DFT results

Ca2Hf2Ni11Pd in I4/mmm by SevenNet-0 (machine-learned potential) -> bulk modulus 147 GPa